Calculated properties

Crystal  Functional  Shortest Ge-Cl bond length (center to ligand) [Å]  Longest center-to-ligand Ge-Cl distance [Å]  Distance from the central Ge to the ligand N atom [Å]  Intrinsic atomic orbital partial charge on the central germanium [e]  QTAIM charge on the central Ge [e]
gaseous GeCl3(NHEt)  PBE0-D3(BJ)  2.122  2.141  1.793  1.12  2.04